DFT results

formula & symmetry & functional & result \\
\hline
(SCl3)(ICl4) & P2_1/c & r2SCAN+rVV10 & mean S Bader volume 13.6 Å³; mean I Bader volume 26.8 Å³; mean Cl Bader volume 29.0 Å³ \\
Ta2NbC2 & C2/c & r2SCAN meta-GGA & bare conduction-electron plasma energy E_p 4.51 eV; minimum Drude plasma frequency over polarization directions 3.08 eV; lowest volume plasmon energy E_p 23.56 eV; absorptance averaged over the solar spectrum in the opaque limit 46 %; visible light transmittance of a 10 nm film 22 %; bandwidth of hyperbolic dispersion 0.00 eV \\
KPbCoBr5 & C2/c & r2SCAN+U+rVV10 & E_above_hull 58 meV atom⁻¹; mass per unit volume 4.22 g/cm3; heat of formation with spin-orbit effects included -1.063 eV atom⁻¹ \\
Cs3PO3S & P2_1/m & r2SCAN meta-GGA & V_zz(P) 3.53 ×10²¹ V/m²; quadrupole asymmetry parameter for phosphorus 0.11; V_zz(S) 14.4 ×10²¹ V/m²; quadrupole asymmetry parameter for sulfur 0.02; magnitude of C_Q(S) 24.2 MHz; position of the highest-frequency peak in the sulfur NQR spectrum 12.1 MHz \\
Sr3V2S8 & R-3m & r2SCAN meta-GGA & m_e* (DOS) 5.4 m0; CB effective density of states at room temperature 3.2e+20 cm^-3; energy of the next conduction band above the lowest one 0.17 eV; m_h 0.67 m0; m*_DOS,h 1.5 m0; 300 K effective density of valence-band states N_V 4.6e+19 cm^-3 \\
LaZnAl & C2/m & r2SCAN meta-GGA & ΔH_f -0.48 eV atom⁻¹ \\
Sc3O3(AsO4) & R3m & r2SCAN meta-GGA & mean net atomic charge of Sc from Bader analysis 2.11 e; mean net atomic charge of As from Bader analysis 2.91 e; mean net atomic charge of O from Bader analysis -1.32 e \\
Y2Zn3Ga & Pmm2 & r2SCAN meta-GGA & mean Y Bader volume 16.4 Å³; mean Zn Bader volume 21.2 Å³; mean Ga Bader volume 23.7 Å³ \\